Computed values

Calculations on a pair made of an Al atom occupying a Hf lattice site and a W atom occupying a Hf lattice site in HZO (No. 7) (polar orthorhombic phase, Hf and Zr in alternate (001) planes, charge -2, spin 3/2, about C1 symmetry, nucleus: Zr with 7 O at 2.05 to 2.29 Å, 3.42 Å from the atom with the most spin) with PBEsol on HSE06 geometries (remark: hardly checked against measurements for such a metal; the isotropic part lacks core polarization) yield an axial hyperfine parameter b of ⁹¹Zr (defined by A∥ = a + 2b) of -0.35 MHz. Calculations on a pair made of a F atom occupying an O lattice site and the F interstitial in monoclinic zirconia (charge -1, spin 1/2, on the O site with 3 Zr at a mean 2.09 Å, about C1 symmetry, nucleus: Zr with 6 O at 2.03 to 2.30 Å and 1 F at 2.34 Å, 3.42 Å from the atom with the most spin) with DD-PBE0 on HSE06 geometries (remark: hardly checked against measurements for such a metal; the orbital term is left out, and may be large; the isotropic part lacks core polarization) yield an axial hyperfine parameter b of ⁹¹Zr (defined by A∥ = a + 2b) of -0.97 MHz.